Computed values

GFN1-xTB (tight binding) run on trigonal WSSe (P-3m1), uniaxial strain ∥ [11-20]: +2%, transverse dimensions constant finished: hole mass (harmonic mean over directions) = 0.702 m_e, energy relative to the unstrained cell = 4.071 meV/atom, uniaxial stress, positive in tension = 3.535 GPa
PBE run on rhombohedral AlB3N4 (R3m), under 4.5 GPa finished: lattice constant a = 2.697 Å, lattice constant c = 26.62 Å, density = 3.429 g/cm³, mean distance to the nearest neighbour = 1.577 Å, shortest distance from B to its first shell of neighbours = 1.523 Å, longest distance from B to its first shell of neighbours = 1.645 Å